First-principles data

* amorphous InGaZnO4 of low density (5.24 g/cm³), O atom (bonded to 1 In and 2 Zn; 3.76 Å from the defect) at an O vacancy (charge +2; the missing O was bonded to 1 In, 1 Ga and 1 Zn; nearest metals In at 2.6 Å, Zn at 2.9 Å and Zn at 3.4 Å): LAK on r²SCAN geometries (remark: such values missed their lab check; a learned potential made the glass; includes a lasting rearrangement of the glass) C_Q(¹⁷O) 5.19 MHz
* am-In2O3, O atom (bonded to 3 In; 2.97 Å from the defect) at an O vacancy (charge +2; the missing O was bonded to 4 In; nearest metals In at 2.3 Å, In at 2.5 Å, In at 2.5 Å, In at 2.6 Å and In at 3.1 Å): LAK on r²SCAN geometries (remark: such values missed their lab check; a learned potential made the glass) C_Q(¹⁷O) 5.60 MHz
* am-Ga2O3, O atom (bonded to 3 Ga; 2.50 Å from the defect) at interstitial H (charge -1; as H on metal; nearest metals Ga at 1.6 Å, Ga at 2.2 Å, Ga at 2.5 Å, Ga at 2.6 Å and Ga at 3.2 Å): LAK on r²SCAN geometries (remark: such values missed their lab check; a learned potential made the glass; usually not the lowest form at this charge; includes a lasting rearrangement of the glass) C_Q(¹⁷O) 5.48 MHz
* amorphous 5:1:3 indium-gallium-zinc oxide, O atom (bonded to 1 In and 3 Zn; 3.04 Å from the defect) at an O vacancy (charge 0; the missing O was bonded to 2 In, 1 Ga and 1 Zn; nearest metals Ga at 1.8 Å, In at 2.1 Å, In at 2.1 Å, Zn at 2.5 Å and Ga at 3.5 Å): HSE06 on r²SCAN geometries (remark: such values missed their lab check; a learned potential made the glass) C_Q(¹⁷O) -1.74 MHz
* amorphous 10:1:1 indium-gallium-zinc oxide, O atom (bonded to 4 In at 2.15 to 2.32 Å), sample 3, generated by quenching, no defect introduced: LAK on r²SCAN geometries (remark: such values missed their lab check; a learned potential made the glass) C_Q(¹⁷O) -2.65 MHz
* a-InGaO (In:Ga = 1:1), O atom (bonded to 2 In and 2 Ga; 3.58 Å from the defect) at an O vacancy holding two H (charge +2; as one H on metal and a hydroxyl; the missing O was bonded to 1 In and 2 Ga; nearest metals In at 2.0 Å, Ga at 2.2 Å, Ga at 2.2 Å, Ga at 3.2 Å and In at 3.3 Å): LAK on r²SCAN geometries (remark: such values missed their lab check; a learned potential made the glass; the structure isn't a minimum in HSE06) C_Q(¹⁷O) 3.84 MHz
* amorphous In-Ga-Zn oxide (In:Ga:Zn = 2:2:1), O atom (bonded to 2 Ga and 1 Zn at 1.78 to 1.98 Å), defect-free, quenched sample 5: r²SCAN with semicore states (remark: such values missed their lab check; a learned potential made the glass) C_Q(¹⁷O) -4.24 MHz
* amorphous In-Zn oxide (In:Zn = 1:1), O atom (neighbours Zn at 1.90 Å (which has 4 O), In at 2.10 Å (5 O), In at 2.12 Å (6 O); 2.37 Å from the defect) at interstitial H (charge -1; as H on metal; nearest metals In at 1.8 Å, In at 2.0 Å, In at 2.9 Å, In at 2.9 Å and In at 3.0 Å): HSE06 on r²SCAN geometries (remark: such values missed their lab check; a learned potential made the glass; usually not the lowest form at this charge) C_Q(¹⁷O) 5.56 MHz, EFG asymmetry parameter η 0.29
* a-InGaO (In:Ga = 2:1), O atom (bonded to 1 In and 2 Ga; 3.76 Å from the defect) at interstitial H (charge -1; as a hydroxyl; nearest metals Ga at 2.4 Å, In at 2.6 Å, In at 2.6 Å, Ga at 2.8 Å and In at 2.9 Å): HSE06 on r²SCAN geometries (remark: such values missed their lab check; a learned potential made the glass; metals trap two of the electrons, and in HSE06 such forms are almost never as stable as charge +1) C_Q(¹⁷O) 5.58 MHz
* a-InZnO (In:Zn = 1:3), O atom (bonded to 1 In and 3 Zn; 3.89 Å from the defect) at interstitial H (charge -1; as a hydroxyl; nearest metals Zn at 2.2 Å, Zn at 2.4 Å, Zn at 2.4 Å, In at 2.6 Å and Zn at 2.7 Å): r2SCAN (remark: such values missed their lab check; a learned potential made the glass; it may ionize in a larger cell; metals trap two of the electrons, and in HSE06 such forms are almost never as stable as charge +1; includes a lasting rearrangement of the glass) C_Q(¹⁷O) -3.44 MHz, EFG asymmetry parameter η 0.49
* amorphous 1:3:6 indium-gallium-zinc oxide, O atom (bonded to 1 In, 1 Ga and 2 Zn; 2.59 Å from the defect) at interstitial H (charge +1; as a hydroxyl; nearest metals Zn at 2.5 Å, Zn at 2.5 Å, Zn at 2.5 Å, In at 2.6 Å and Zn at 3.1 Å): r2SCAN (remark: such values missed their lab check; a learned potential made the glass) C_Q(¹⁷O) -3.33 MHz, EFG asymmetry parameter η 0.55
* amorphous 3:1:1 indium-gallium-zinc oxide, O atom (bonded to 3 In; to 4 In without the defect; 1.91 Å from the defect) at interstitial H (charge -1; as a hydroxyl; nearest metals In at 2.5 Å, Zn at 2.7 Å, In at 2.7 Å, In at 2.8 Å and Zn at 3.1 Å): LAK on r²SCAN geometries (remark: such values missed their lab check; a learned potential made the glass; it may ionize in a larger cell; metals trap two of the electrons, and in HSE06 such forms are almost never as stable as charge +1) C_Q(¹⁷O) 3.58 MHz
* amorphous 4:2:3 indium-gallium-zinc oxide, O atom (bonded to 1 In and 2 Zn; 3.04 Å from the defect) at an O vacancy holding two H (charge 0; as two H on metals; the missing O was bonded to 3 In and 1 Zn; nearest metals Zn at 2.1 Å, In at 2.2 Å, In at 2.3 Å, In at 2.5 Å and Zn at 3.1 Å): LAK on r²SCAN geometries (remark: such values missed their lab check; a learned potential made the glass) C_Q(¹⁷O) 4.11 MHz
* amorphous 2:1:3 indium-gallium-zinc oxide, O atom (bonded to 1 In, 1 Ga and 2 Zn; 3.95 Å from the defect) at interstitial H (charge +1; as a hydroxyl; nearest metals Zn at 2.5 Å, Zn at 2.5 Å, In at 2.7 Å, Zn at 2.7 Å and In at 3.0 Å): LAK on r²SCAN geometries (remark: such values missed their lab check; a learned potential made the glass) C_Q(¹⁷O) -2.30 MHz
* amorphous In-Ga-Zn oxide (In:Ga:Zn = 2:1:2), O atom (bonded to 1 In and 3 Zn at 1.99 to 2.24 Å), defect-free, quenched sample 3: HSE06 on r²SCAN geometries (remark: such values missed their lab check; a learned potential made the glass) C_Q(¹⁷O) -3.78 MHz
* amorphous In-Ga-Zn oxide (In:Ga:Zn = 2:1:1), O atom (bonded to 1 In, 1 Ga and 1 Zn; 3.07 Å from the defect) at an O vacancy (charge +2; the missing O was bonded to 2 In, 1 Ga and 1 Zn; nearest metals In at 2.1 Å, Zn at 2.4 Å, Ga at 2.4 Å, In at 2.7 Å and In at 3.5 Å): HSE06 on r²SCAN geometries (remark: such values missed their lab check; a learned potential made the glass; the structure isn't a minimum in HSE06) C_Q(¹⁷O) 5.41 MHz
* a-InZnO (In:Zn = 1:5), O atom (bonded to 1 In and 3 Zn; 3.48 Å from the defect) at an O vacancy holding one H (charge -1; as H on metal; the missing O was bonded to 4 Zn; nearest metals Zn at 1.8 Å, Zn at 1.9 Å, Zn at 2.2 Å, Zn at 2.8 Å and Zn at 3.4 Å): LAK on r²SCAN geometries (remark: such values missed their lab check; a learned potential made the glass; it may ionize in a larger cell; metals trap two of the electrons, and in HSE06 such forms are almost never as stable as charge +1) C_Q(¹⁷O) 0.91 MHz
* amorphous 2:3:1 indium-gallium-zinc oxide, O atom (bonded to 1 In and 2 Ga; 2.68 Å from the defect) at an O vacancy holding one H (charge -1; as H on metal; the missing O was bonded to 1 In and 2 Ga; nearest metals Ga at 1.6 Å, Ga at 2.2 Å, In at 2.5 Å, Ga at 2.7 Å and Ga at 3.5 Å): r2SCAN (remark: such values missed their lab check; a learned potential made the glass; it may ionize in a larger cell; metals trap two of the electrons, and in HSE06 such forms are almost never as stable as charge +1) C_Q(¹⁷O) 5.74 MHz, EFG asymmetry parameter η 0.31
* a-InGaO (In:Ga = 3:1), O atom (bonded to 2 In and 1 Ga; 3.58 Å from the defect) at interstitial H (charge -1; as a hydroxyl; nearest metals In at 2.6 Å, In at 2.8 Å, In at 2.8 Å, In at 2.9 Å and Ga at 3.0 Å): LAK on r²SCAN geometries (remark: such values missed their lab check; a learned potential made the glass; the structure isn't a minimum in HSE06; it may ionize in a larger cell; metals trap two of the electrons, and in HSE06 such forms are almost never as stable as charge +1; includes a lasting rearrangement of the glass) C_Q(¹⁷O) 4.97 MHz
* amorphous 4:1:1 indium-gallium-zinc oxide, O atom (bonded to 4 In; 3.42 Å from the defect) at an O vacancy (charge +2; the missing O was bonded to 3 In and 1 Zn; nearest metals In at 2.4 Å, In at 2.6 Å, Zn at 2.6 Å, In at 2.7 Å and In at 3.3 Å): r2SCAN (remark: such values missed their lab check; a learned potential made the glass) C_Q(¹⁷O) 1.77 MHz, EFG asymmetry parameter η 0.74
* a-InGaO (In:Ga = 1:2), O atom (bonded to 1 In and 2 Ga; 3.62 Å from the defect) at interstitial H (charge +1; as a hydroxyl; nearest metals Ga at 2.5 Å, Ga at 2.5 Å, Ga at 2.7 Å, Ga at 3.3 Å and Ga at 3.5 Å): LAK on r²SCAN geometries (remark: such values missed their lab check; a learned potential made the glass) C_Q(¹⁷O) 4.95 MHz